Calculated properties

Ni2Sc2Sn (P4/mbm, tetragonal) was studied in r2SCAN meta-GGA, where its unscreened Drude plasma energy equals 4.30 eV, its smallest principal Drude plasma energy ħω_p equals 3.08 eV, its lowest volume plasmon energy Ep equals 14.70 eV, its −ε1/ε2 at 633 nm equals 0.05, its total solar absorptance of an opaque surface equals 40 % and its daylight transmission at 10 nm thickness equals 24 %.